Simulation summary

Diffusion of interstitial N in WSi<sub>2</sub> (tungsten disilicide) (space group I4/mmm, #139) was studied in r2SCAN (remark: not checked against measurements), where its E<sub>m</sub> (3D diffusion, without ZPE) equals 1.56 eV and its activation barrier for 3D migration including zero-point vibrational energy equals 1.51 eV.